Computed values

Crystal  Case  Method  Remark  Result
the Σ3 (552)/(112)[1-10] asymmetric tilt grain boundary in fcc Ir  -  DFT-r2SCAN  not checked against measurements  work of separation 5.17 J/m²
the Σ5 (110)/(7-10)[001] asymmetric tilt grain boundary in fcc Rh  -  DFT-PBEsol  not checked against measurements  work of separation 4.26 J/m²
B at 7 atoms per nm² sandwiched between hcp Ru(0001) leads  listed in order from bottom to top, close-packed rows aligned in plane  RPBE  the same calculation in r2SCAN missed its lab check; an idealized interface  work of separation (at the weakest cut) 4.41 J/m²
the Σ13 (510)[001] symmetric tilt grain boundary in diamond-cubic C  -  DFT-PBEsol  not checked against measurements; a lower structure may exist; the cut leaves faces that lie above the crystal's plain ones  work of separation 8.55 J/m²
Σ51 (117)[1-10] symmetric tilt grain boundary in bcc W  -  DFT-r2SCAN  not checked against measurements  work of separation 5.68 J/m²
(10-14)[1-210] symmetric tilt grain boundary in AlB2-type TiB2  -  RPBE  not checked against measurements  work of separation 4.62 J/m²
Σ3 asymmetric tilt GB in fcc Al, (22-1) plane of one grain facing (001) of the other, tilt axis [1-10]  -  RPBE  not checked against measurements  work of separation 1.38 J/m²
coincidence interface of NiAl(110) with N-terminated wurtzite AlN(000-1)  near-coincidence 8:11 cell, rotated through 12.4°, AlN layer under 3.7% and -2.7% in-plane strain  r2SCAN+rVV10  the same calculation in r2SCAN missed its lab check; an idealized interface; the partner is strained, as a thick film wouldn't be; a lower structure may exist  work of separation (each face keeping its interfacial atoms) 4.39 J/m²
Σ7 (111) twist grain boundary in fcc Cu  -  DFT-PBEsol  not checked against measurements  work of separation 2.86 J/m²
(30-34) twin in TaN (WC prototype)  -  DFT-PBEsol  not checked against measurements; a lower structure may exist; the cut leaves faces that lie above the crystal's plain ones  work of separation 4.93 J/m²
the Σ37 (610)[001] symmetric tilt grain boundary in CsCl-type NiAl  -  RPBE  not checked against measurements  work of separation 3.12 J/m²
the bcc Mo(110) / 7.5 Cl atoms per nm² / CsCl-type NiAl(110) junction  listed from the bottom up, matched at 9:6 surface cells, strained by up to 2.5%, each crystal's close-packed rows turned from the last one's by 16°  DFT-PBEsol  the same calculation in r2SCAN missed its lab check; an idealized interface  work of separation (at the weakest cut) 0.44 J/m²
Σ5 (210)[001] symmetric tilt grain boundary in fluorite NiSi2  -  RPBE  not checked against measurements; a lower structure may exist; the cut leaves faces that lie above the crystal's plain ones  work of separation 1.66 J/m²
Σ9 (771)/(-5-57)[1-10] asymmetric tilt grain boundary in rock-salt TiN  -  RPBE  not checked against measurements; a lower structure may exist  work of separation 2.84 J/m²
(433) twinning boundary in β-phase Sn  -  DFT-r2SCAN  not checked against measurements; r2SCAN puts another bulk phase lower; a lower structure may exist; the work of separation may be too high; may not be converged; the cut leaves faces that lie above the crystal's plain ones; may depend on the cell's size; the boundary is a wide layer  work of separation 0.80 J/m²
Σ25[001](430) STGB in BCC Nb  -  RPBE  not checked against measurements; the work of separation may be too high; may not be converged; may depend on the cell's size  work of separation 3.35 J/m²
twin boundary on the (11-22) plane of WC-structure WC  -  RPBE  not checked against measurements  work of separation 4.16 J/m²
the C54 TiSi2(001) / 6.8 F atoms per nm² / C54 TiSi2(001) junction  listed from the bottom up, close-packed rows parallel, with a the shortest axis and c the longest  DFT-PBEsol  the same calculation in r2SCAN missed its lab check; an idealized interface; the parted faces rebuild; a lower structure may exist  work of separation (at the weakest cut) 1.24 J/m²
(-111) twin boundary in the monoclinic phase of ZrO2  -  DFT-r2SCAN  not checked against measurements; may depend on the cell's size  work of separation 1.47 J/m²
the Σ29 (520)[001] symmetric tilt grain boundary in bcc Mo  -  DFT-PBEsol  not checked against measurements  work of separation 4.84 J/m²
WSi2 (C11b), (102)[010] symmetric tilt grain boundary  -  DFT-PBEsol  not checked against measurements; a lower structure may exist  work of separation 3.24 J/m²
Σ31 (7-32)[11-2] symmetric tilt grain boundary in CsCl-type RuAl  -  DFT-PBEsol  not checked against measurements  work of separation 4.07 J/m²
the (32-53) twin boundary in hcp Zr  -  RPBE  not checked against measurements; a lower structure may exist; may depend on the cell's size  work of separation 2.62 J/m²
Σ33 (225) symmetric [1-10] tilt grain boundary in fcc silver  -  RPBE  not checked against measurements; a lower structure may exist; the work of separation may be too high; may not be converged; may depend on the cell's size  work of separation 1.04 J/m²
the (013) twin boundary in MnP-type NiSi  -  RPBE  not checked against measurements; the work of separation may be too high; may not be converged  work of separation 2.56 J/m²
asymmetric Σ3 (331)/(5 5 11) [1-10] tilt boundary in diamond-cubic silicon  -  DFT-PBEsol  not checked against measurements; may not be converged  work of separation 2.81 J/m²
(301)[010] STGB in rutile SnO2  -  DFT-PBEsol  not checked against measurements  work of separation 2.74 J/m²
L12-Al3Sc(111)/O (8.1 nm⁻²)/L12-Al3Sc(111) stack  layers listed bottom to top, parallel close-packed rows, the two electrodes aligned  RPBE  the same calculation in r2SCAN missed its lab check; an idealized interface; a lower structure may exist  work of separation (at the weakest cut) 0.90 J/m²
the D513 Ni2Al3(11-20) / 7.4 F atoms per nm² / D513 Ni2Al3(11-20) junction  listed from the bottom up, close-packed rows parallel  DFT-r2SCAN  this method missed its lab check; an idealized interface; a lower structure may exist  work of separation (at the weakest cut) 2.00 J/m²
hcp Ru(0001) / 7.3 O atoms per nm² / CsCl-type NiAl(110) junction  layers bottom-up, 13:7 surface cells, max. strain 1.1%, close-packed directions parallel  DFT-PBEsol  the same calculation in r2SCAN missed its lab check; an idealized interface; the parted faces rebuild; a lower structure may exist  work of separation (at the weakest cut) 2.89 J/m²
the Σ43 (335)[1-10] symmetric tilt grain boundary in CsCl-type RhAl  -  RPBE  not checked against measurements  work of separation 2.66 J/m²
(21-33) twin in MoP (WC prototype)  -  DFT-PBEsol  not checked against measurements  work of separation 3.22 J/m²